DFT-PBEsol run on BiIn2LaS4 in P2/m finished: Debye temperature derived from elastic moduli = 214.3 K
optB88-vdW run on SnTaTi2 in Cmcm finished: DOS within ~0.2 eV of E_F = 0.901 states/eV per atom
HSE06+D3 run on copper cyanide in P6mm, at the lattice parameters of AuCN finished: calculated band gap = 3.08 eV
r2SCAN+D3(BJ) run on TaLaBa2O6 in C2/m, under biaxial strain of -3% in the (001) plane (remark: without LO-TO splitting) finished: highest Γ-point phonon frequency = 807 cm-1
r2SCAN+D3(BJ) run on AlGa2As2P in Cm (remark: doubtful: it includes the strain energy of another functional's geometry) finished: heat of formation = -0.51 eV per atom
DFT-PBEsol run on Ca2ZnNi2 in Immm, -0.8% biaxial strain in the (100) plane finished: DOS within ~0.2 eV of E_F = 0.513 states/eV per atom, energy relative to the unstrained structure = 0.627 meV atom⁻¹, mean in-plane stress σ_∥ (positive = tensile) = -0.770 GPa
DFT-r2SCAN run on In2EuO4I in P4/mmm finished: lowest ω_opt(Γ) (< 0 if imaginary) = -61.33 cm-1
LAK run on L12 Pt3Cr, under biaxial strain of +1.5% in the (001) plane finished: DOS within ~0.2 eV of E_F = 1.318 states/eV per atom, Fermi velocity averaged over the Fermi surface = 2.926 10⁵ m/s, spin polarization near the Fermi level = 48.53 %, maximum site-projected spin moment = 3.283 μ_B, energy relative to the unstrained structure = 4.277 meV atom⁻¹, mean in-plane stress σ_∥ (positive = tensile) = 2.957 GPa [experiment: unstrained Pt3Cr (Pm-3m): ordered moment = 2.22 μB (for Cr, 300 K, ordered alloy)]
DFT-r2SCAN run on ZrSc2CaO6 in R-3 (remark: without LO-TO splitting) finished: highest Γ-point phonon frequency = 630 cm-1
DD-PBE0 run on GeSi4 in I-4m2, 1 GPa finished: calculated smallest valence-to-conduction band gap at the same k-point = 0.891 eV
DFT-PBEsol run on Ga4N3As in P3m1, under biaxial strain of +3% in the (10-10) plane (remark: doubtful) finished: energy relative to the unstrained structure = 19.13 meV atom⁻¹
DFT (LDA) run on Ga2Al2SrS7 in P-1 (remark: doubtful) finished: harmonic average of the effective mass of holes over crystal directions = 1.014 mₑ
r2SCAN+rVV10 run on HfZrO in P3m1 finished: DOS within ~0.2 eV of E_F = 0.239 states/eV per atom, Fermi velocity averaged over the Fermi surface = 6.505 10⁵ m/s
DFT-PBEsol run on Al2Pd2MgCa in P-3m1 finished: mean atomic volume = 18.8 Å3/atom
DFT-r2SCAN run on Hg3BeS2Se2 in Fmm2 finished: mass per unit volume = 7.184 g/cm^3, mean nearest-neighbor separation = 2.322 Å, unit-cell parameter a = 8.151 Å, b = 8.265 Å, c lattice constant = 11.43 Å, average distance between Be and its 4 nearest neighbours = 2.188 Å
r2SCAN+D3(BJ) run on Mg2Zn2SeTe3 in R3m finished: electron effective mass m* = 0.15 mₑ
DFT-r2SCAN run on Ga3NAs2 in P3m1, under biaxial strain of +1.2% in the (10-10) plane (remark: without LO-TO splitting) finished: highest Γ-point phonon frequency = 570 cm-1
DFT-PBEsol run on NiMo3 in Pm-3n finished: lowest ω_opt(Γ) (< 0 if imaginary) = 114.1 cm-1, electron-phonon coupling strength λ = 1.127, electronic mean free path ℓ at 300 K = 1.984 nm
DFT-PBEsol run on La3Fe2Au2 in C2/m finished: heat of formation = -0.36 eV per atom
DFT-r2SCAN run on AlSc2YN4 in R3m finished: electron effective mass m* = 0.29 mₑ
GFN1-xTB (tight binding) run on PbGe5SiC in Pmm2 finished: DOS within ~0.4 eV of E_F = 0.158 states/eV per atom, maximum zone-centre vibrational frequency of the computational cell = 481.2 cm-1, E_mix (ref. PbGe5Si2 and PbGe5C2, both Pmm2) = 89.45 meV atom⁻¹
DFT-HSE06 run on TiAl3-type Pd3Ta, +2.4% [100] uniaxial strain (remark: without LO-TO splitting) finished: highest Γ-point phonon frequency = 215 cm-1
PET-OMat-S (machine-learned potential) run on Pt3SSe5 in R3 (remark: doubtful: it includes the strain energy of another functional's geometry) finished: heat of formation = -0.38 eV per atom
B1WC run on AgAsSe in Pnma (remark: doubtful: the k-points may have missed a band edge, or a crossing of bands) finished: calculated smallest valence-to-conduction band gap at the same k-point = 0.184 eV